cubic HfZrMoRh in F4̄3m
functional: r2SCAN
resistivity ρ at 300 K: 11.9 μΩ cm

tetragonal HfRh₄Zn₂Al in P4/mmm
functional: PBEsol
resistivity ρ at 300 K: 8.1 μΩ cm

TiRh7 in Fm-3m
functional: r2SCAN
resistivity ρ at 300 K: 8.3 μΩ cm

tetragonal ordered Sr₁.₅Ca₀.₅Cu in P4/mmm
functional: PBEsol
resistivity ρ at 300 K: 30.0 μΩ cm